Simulation summary

With DFT-HSE06, we obtain for AsPO4 (Cmcm, orthorhombic) a density of 3.461 g/cm³, a mean distance to the nearest neighbour of 1.590 Å, a lattice constant a of 6.591 Å, a lattice constant b of 6.480 Å, a lattice constant c of 7.635 Å and a mean distance from the As site to its 8 nearest neighbours of 2.410 Å.

With DFT-HSE06, we obtain for tungsten(VI) oxide (P-42_1m, tetragonal) (under biaxial strain of -1.5% in the (100) plane) a lowest optical phonon at the zone centre (negative if imaginary) of 35.82 cm⁻¹.

With PET-MAD-S 1.6 (machine-learned potential), we obtain for Sc4AuCu3 (P4/mmm, tetragonal) (remark: without LO-TO splitting) a highest zone-center phonon of 233 cm-1.

Calculations on Y4S5Te (C2/m) with DFT-PBEsol yield an elastic Debye temperature of 265.7 K.

With DFT-r2SCAN, we obtain for CsCd2 (Imma, orthorhombic) (remark: without LO-TO splitting) a highest zone-center phonon of 86 cm-1.

Calculations on Rb2Sb2STeSe2 (P1, triclinic) with r²SCAN+D3(BJ) yield a hole mass (harmonic mean over directions) of 2.618 m_e.

Calculations on NiSn (P6_3/mmc, hexagonal) (uniaxial [0001] strain of +1.5%, laterally clamped) with DFT-HSE06 yield a lowest optical phonon at the zone centre (negative if imaginary) of 131.5 cm⁻¹.

Calculations on Ba3In4O9 (R-3, rhombohedral) with DFT-HSE06 yield a calculated smallest direct gap of 3.082 eV.

Calculations on Na2LiRhCl6 (R3) with DD-r²SCANH yield a calculated smallest direct gap of 5.646 eV.

Calculations on Ga2Al2As3Sb (C2, monoclinic) with rev-vdW-DF2 yield a hole mass (harmonic mean over directions) of 0.110 m_e, a shear modulus (Hill average) of 36.42 GPa, a Young's modulus (Hill average) of 90.54 GPa, a Poisson's ratio (Hill average) of 0.243 and a Vickers hardness (empirical estimate) of 5.499 GPa.

With vdW-DF-cx, we obtain for SrLaAu2Sb2 (P-3m1, trigonal) a volume of 27.2 Å³/atom.

Calculations on Ga4Sn2TeS (I-4, tetragonal) with mBJ yield a calculated band gap of 0.57 eV.

Calculations on CoPd5 (P-62m) (+2.25% biaxial strain in the (10-10) plane, other dimensions held) with MS-B86bl yield a calculated band gap of 0.00 eV.

Calculations on Y2TiInN (P4/mmm) with DFT-PBEsol yield a Drude plasma energy (along c) of 2.908 eV, a resistivity times mean free path, ρλ (mean over directions) of 18.57 10⁻¹⁶ Ω m², a resistivity times mean free path, ρλ (in the basal plane) of 19.30 10⁻¹⁶ Ω m², a resistivity times mean free path, ρλ (along c) of 17.25 10⁻¹⁶ Ω m², a Poisson's ratio (Hill average) of 0.233 and a longitudinal speed of sound in a polycrystal of 5.665 km/s.

Calculations on Pt6MgAl (Fm-3m, cubic) with LAK yield a formation energy of -0.64 eV/atom.

With DFT-HSE06, we obtain for YGa2 (Cmcm, orthorhombic) (keeping the ScGa2 lattice) a calculated band gap of 0.00 eV. In experiments on unstrained YGa2 (C32, P6/mmm), the band gap is 0 eV (a metal, no gap).

With DFT-HSE06, we obtain for CaAl2Ge2O8 (P-3) (on the lattice of SrAl2Ge2O8) a calculated band gap of 5.43 eV.

Calculations on Rb2Cs2ThO4 (C2/m, monoclinic) with DFT-r2SCAN yield a formation energy of -2.19 eV/atom.

Calculations on Cd3HgZn2Te6 (Cm, monoclinic) (under biaxial strain of +3% in the (100) plane) with mTASK yield a calculated smallest direct gap of 1.360 eV.

Calculations on Au2Cu3In (P-62m, hexagonal) with DFT-PBEsol yield a formation energy of 0.00 eV/atom.

Calculations on double perovskite Sr2AlTaO6 (Fm-3m) with BEEF-vdW yield a calculated smallest direct gap of 3.672 eV.

With DFT-r2SCAN, we obtain for Sr5AsP7 (Cm, monoclinic) a mean electronic relative permittivity of 7.997 and a long-wavelength refractive index (mean over directions) of 2.828.

With DFT (LDA), we obtain for Sc2S2Te (Immm) (remark: doubtful: it includes the strain energy of another functional's geometry) a formation energy of -1.78 eV/atom.

With DFT-PBEsol, we obtain for SrCu2P (I-4m2, tetragonal) a resistivity times mean free path, ρλ (mean over directions) of 17.04 10⁻¹⁶ Ω m², a resistivity times mean free path, ρλ (in the basal plane) of 18.93 10⁻¹⁶ Ω m², a resistivity times mean free path, ρλ (along c) of 14.21 10⁻¹⁶ Ω m², a Poisson's ratio (Hill average) of 0.315, a longitudinal speed of sound in a polycrystal of 4.693 km/s and a transverse speed of sound in a polycrystal of 2.439 km/s.